DFT results

According to r2SCAN, orthorhombic TaMn₂B₄ (No. 71) has a modulus of elasticity in shear of 217 GPa and a Young's modulus E of 511 GPa.